First-principles data

[HISS] Al4P2Sb3Sc (P1) (remark: doubtful: it includes the strain energy of another functional's geometry): mixing energy relative to ScAl4P5 and ScAl4Sb5 in the I-4 structure = 44.81 meV per atom